We ran HSE06 on r²SCAN geometries on a Zn atom (neighbours O at 1.90, 1.90, 1.97 and 2.12 Å; nearest metal Zn at 2.78 Å; 4.67 Å from the defect) at an O vacancy (charge +1; the missing O was bonded to 2 Ga and 1 Zn; nearest metals Ga at 2.3 Å, Zn at 2.7 Å, Ga at 3.2 Å, Ga at 3.3 Å and Zn at 3.5 Å) in amorphous InGaZnO4 (remark: a learned potential made the glass; this form is never the stable one in HSE06) and found that its s-orbital spin population in the atom's PAW sphere is -0.003 electrons, its α minus β p-electron population in the atom's PAW sphere is -0.002 electrons and its net spin of d character in the atom's projector augmented-wave sphere is 0.007 electrons.
When the H interstitial next to a native O interstitial in alpha-quartz SiO2 (charge +1, C1 symmetry, local vibrational mode: the 3rd highest of 3, mainly a stretch of O-O, in a phonon gap) is calculated with HSE06 at r²SCAN's lattice (remark: its lab check passed, but had no case like this; may lie within the host's longitudinal optical band), the harmonic vibrational wavenumber is 1016 cm⁻¹.